{"formula": "bare NiSi(010), in the setting Pnma, whose b is the shortest axis", "case": "surface Si atom (bonded to 4 Ni and Si, and to N of the adsorbate; level with the adsorbate-free surface's top heavy atom) beside intact adsorbed SiH2(NMe2)2, coverage 0.89 per nm²", "xc": "r2SCAN on r2SCAN+rVV10 geometries", "remark": "the thin slab distorts; the surface is metastable, as it has a lower form", "net Bader charge of the silicon atom in the ground state [e]": 0.80, "Bader charge on core-ionised Si, counting the hole's positive charge [e]": 0.04}
{"formula": "Ti2CN", "sg": "#141", "case": "Si substituting for C (SiC), ordered alloy", "xc": "r2SCAN", "Bader charge on Si [e]": -1.07, "local magnetic moment on Si [Bohr magnetons]": 0.0, "Ω_rel [Å³]": 11.2, "minimum Si-Ti distance [Å]": 2.29}
{"formula": "(2×2)-O/Ru(0001) (0.25 ML, hcp hollow)", "case": "Si atom (bonded to 3 H and Cl) of intact adsorbed SiH3Cl, coverage 0.99 × 10¹⁴ cm⁻²", "xc": "r2SCAN on r2SCAN+rVV10 geometries", "remark": "at best metastable, as a reacted form is lower", "net Bader charge of the silicon atom in the ground state [e]": 2.64, "Bader charge on core-ionised Si, counting the hole's positive charge [e]": 1.57, "Bader electron gain ΔN of the adsorbate in response to core ionization (overestimates the transferred charge)": 0.61}
{"formula": "bare Si(100) p(2×2) surface with tilted dimers", "case": "surface Si atom (bonded to 3 Si, and to O of the adsorbate; 0.4 Å below the adsorbate-free surface's top heavy atom) beside reacted W(CO)6 (split into C5O5W (on Si) and CO (on Si)), coverage 0.85 × 10¹⁴ cm⁻²", "xc": "r2SCAN on r2SCAN+rVV10 geometries", "remark": "other products may be lower", "net Bader charge of the silicon atom in the ground state [e]": 0.21, "Bader charge on core-ionised Si, counting the hole's positive charge [e]": -0.53}